Calculated properties

At the LAK level, Sb substituting for As in GaAlNAs in P3m1 (1 in 9) shows a density of electronic states g(E) within roughly 0.4 eV on either side of the Fermi level of 0.122 states/eV per atom.